Simulation summary

With derived from HSE06, and from the Bethe-Salpeter equation (on r²SCAN's bands, from G0W0's gap), with any spin-orbit correction, we obtain for ZnWO4 (zinc tungstate) (space group P2/c) a lowest bright exciton energy (incl. any SOC shift) of 4.02 eV.

With derived from HSE06, and from the Bethe-Salpeter equation (on r²SCAN's bands, from G0W0's gap), with any spin-orbit correction, we obtain for calcium-ferrite-type CaGa2O4 (space group Pnma) a lowest bright exciton energy (incl. any SOC shift) of 5.65 eV.

With the Bethe-Salpeter equation (on r²SCAN's bands, from G0W0's gap), with any spin-orbit correction, we obtain for melilite-type Ba2Ge2O7Zn a lowest bright exciton energy (incl. any SOC shift) of 5.52 eV.

With derived from HSE06, and from the Bethe-Salpeter equation (on r²SCAN's bands, from G0W0's gap), with any spin-orbit correction, we obtain for wolframite-type indium niobate a lowest bright exciton energy (incl. any SOC shift) of 4.55 eV.

With derived from HSE06, and from the Bethe-Salpeter equation (on r²SCAN's bands, from G0W0's gap), with any spin-orbit correction, we obtain for ZnScGaO4 (space group P4122) (gap: G0W0) a lowest bright exciton energy (incl. any SOC shift) of 5.38 eV.

Calculations on Hf3O8Sn (space group P2) with derived from HSE06, and from the Bethe-Salpeter equation (on r²SCAN's bands, from G0W0's gap), with any spin-orbit correction yield a lowest bright exciton energy (incl. any SOC shift) of 5.63 eV.

With derived from HSE06, and from the Bethe-Salpeter equation (on r²SCAN's bands, from G0W0's gap), with any spin-orbit correction, we obtain for α-strontium germanate a lowest bright exciton energy (incl. any SOC shift) of 5.88 eV.

With derived from HSE06, and from the Bethe-Salpeter equation (on r²SCAN's bands, from G0W0's gap), with any spin-orbit correction, we obtain for ilmenite-type ZnTiO3 (space group R-3) a lowest bright exciton energy (incl. any SOC shift) of 4.68 eV.

Calculations on cubic pyrochlore scandium pyrogermanate with derived from HSE06, and from the Bethe-Salpeter equation (on r²SCAN's bands, from G0W0's gap), with any spin-orbit correction yield a lowest bright exciton energy (incl. any SOC shift) of 5.83 eV.

With derived from HSE06, and from the Bethe-Salpeter equation (on r²SCAN's bands, from G0W0's gap), with any spin-orbit correction, we obtain for Ca3Ga4O9 (space group Cmm2) a lowest bright exciton energy (incl. any SOC shift) of 4.94 eV.

Calculations on Mg4Nb6O19 (space group I23) with derived from HSE06, and from the Bethe-Salpeter equation (on r²SCAN's bands, from G0W0's gap), with any spin-orbit correction yield a lowest bright exciton energy (incl. any SOC shift) of 3.56 eV.

With derived from HSE06, and from the Bethe-Salpeter equation (on r²SCAN's bands, from G0W0's gap), with any spin-orbit correction, we obtain for ClO8PPr4 (space group Pmn2_1) a lowest bright exciton energy (incl. any SOC shift) of 6.23 eV.

With derived from HSE06, and from the Bethe-Salpeter equation (on r²SCAN's bands, from G0W0's gap), with any spin-orbit correction, we obtain for RbF·H2O (space group Pnma) a lowest bright exciton energy (incl. any SOC shift) of 8.27 eV.

With derived from the Bethe-Salpeter equation (on r²SCAN's bands, from G0W0's gap), with any spin-orbit correction, we obtain for ZnCrO4 (zinc chromate) (space group Cmcm) a lowest bright exciton energy (incl. any SOC shift) of 3.20 eV.

Calculations on C3H8ON2F (space group P1) with derived from HSE06+D3, and from the Bethe-Salpeter equation (on r²SCAN's bands, from G0W0's gap), with any spin-orbit correction yield a lowest bright exciton energy (incl. any SOC shift) of 7.29 eV.